Calculated properties

## Hf3ZrN (space group Cm, #8)
r²SCAN results
bulk modulus: 140 GPa

## In2BiSe (space group R-3m, #166)
r2SCAN+rVV10 results
bulk modulus: 55 GPa